DFT results

HSE06 on r2SCAN geometries predicts that an H atom (neighbours Zn at 1.70 Å (which has 4 O); nearest O at 2.32 and 2.50 Å) with the most spin in its sphere at interstitial H (charge 0; as H on metal; nearest metals Zn at 1.7 Å, Zn at 2.8 Å, Ga at 2.9 Å, In at 3.2 Å and In at 3.3 Å) in a-InGaZnO (In:Ga:Zn = 2:1:2) (remark: a learned potential made the glass; the structure isn't a minimum in HSE06; this form is never the stable one in HSE06) has an atomic s spin population ρs in the PAW sphere of 0.280 electrons.

ωB97X-D3(BJ) gives gaseous GaH3(NHMe2)⁺ (doublet, in loosely held pieces, cation of: (dimethylamine)trihydridogallium) a Hirshfeld atomic charge of Ga of 0.38 e and a net Hirshfeld spin population at the Ga site of 0.77.